DFT results

According to DFT-r2SCAN, tetragonal Al5Pd4Mn in P4/mmm has a net magnetization of 0.00 μB per atom. According to r2SCAN+rVV10, triclinic C18H15CrNO3 in P-1 has a ⟨V_Bader⟩(N) of 15.4 Å3, a ⟨V_Bader⟩(H) of 6.4 Å3, a ⟨V_Bader⟩(Cr) of 9.1 Å3, a ⟨V_Bader⟩(C) of 10.5 Å3 and a ⟨V_Bader⟩(O) of 19.8 Å3. At the DFT-r2SCAN level, monoclinic NpK3O4 in P2/c shows an effective mass mn* for electrons 2° away from the c axis of 14 m0. At the DFT-r2SCAN level, orthorhombic SrAu2S4O16 in Fddd shows a ⟨V_Bader⟩(Sr) of 16.7 Å3, a ⟨V_Bader⟩(Au) of 20.2 Å3, a ⟨V_Bader⟩(S) of 3.6 Å3 and a ⟨V_Bader⟩(O) of 16.2 Å3. At the DFT-r2SCAN level, monoclinic Sc4Sb2AsS in P2/m shows a N(EF) of 0.29 per eV per atom. At the DFT-r2SCAN level, spinel Cr2CdS4 in Fd-3m shows a density of states effective mass for electrons of 0.20 m0, a conduction band effective density of states Nc at 300 K of 2.2e+18 cm⁻³, a spacing of the two lowest conduction bands in the spin channel of the CBM of 0.46 eV, an exchange splitting between the conduction band minima of the two spin channels of 0.26 eV, a hole effective mass of 3.3 m0 and a hole density-of-states effective mass of 9.3 m0. According to r2SCAN+U, CsNa2CrO4 in I-42m has a ⟨q_Bader⟩(Cs) of 0.84 e, a ⟨q_Bader⟩(Na) of 0.88 e, a ⟨q_Bader⟩(Cr) of 2.07 e and a ⟨q_Bader⟩(O) of -1.17 e. At the DFT-r2SCAN level, YCuAuSi2 in I-4m2 shows a free-carrier plasma frequency of 4.66 eV, an rms electron group velocity at EF of 8.48 ×10⁵ m/s, a ρ0λ product of 19.7 ×10⁻¹⁶ Ω m², a plasma frequency along the direction where it is lowest of 4.31 eV, a plasma frequency along the direction where it is highest of 4.83 eV and a ρ0λ along the best axis of 19.5 ×10⁻¹⁶ Ω m². At the DFT-r2SCAN level, Sc5Rh in C2/m shows a volume of 22.1 Å3/atom. At the DFT-r2SCAN level, orthorhombic GaPtSm in Pnma shows a ⟨q_Bader⟩(Sm) of 1.58 e, a ⟨q_Bader⟩(Pt) of -1.68 e and a ⟨q_Bader⟩(Ga) of 0.10 e. At the DFT-r2SCAN level, orthorhombic Al4AuNiY2 in Amm2 shows an absorption cross section per unit volume of a small sphere in water from 400 to 700 nm of 14 μm²/μm³ and an absorption cross section per unit volume of a small sphere in water from 700 to 1350 nm of 3.6 μm²/μm³. According to DFT-r2SCAN, Nb4GeC2N in P-6m2 has a number of 2p electrons per carbon atom in filled states of 3.2, an occupied C 2p band center relative to the Fermi level of -5.02 eV, a number of 2p electrons per nitrogen atom in filled states of 4.1 and an occupied N 2p band center relative to the Fermi level of -4.96 eV. According to DFT-r2SCAN, tetragonal Ir5TaSc4 in P4/mmm has a partial DOS of Sc 3d states at EF per eV and Sc atom of 0.23, a partial DOS of Ta 5d states at EF per eV and Ta atom of 0.93 and a partial DOS of Ir 5d states at EF per eV and Ir atom of 0.48. According to r2SCAN+U, tetragonal FeMn2F8 in I-42m has a degree of transport spin polarisation of 100 %. According to r2SCAN+U, Al2VO5 in Cmcm has a volume of 10.0 Å3/atom. At the DFT-r2SCAN level, orthorhombic Co3PrP2 in Pmmn shows a partial DOS of Pr 5d states at EF per eV and Pr atom of 0.46, a partial DOS of Co 3d states at EF per eV and Co atom of 0.62 and a partial DOS of P 3p states at EF per eV and P atom of 0.21.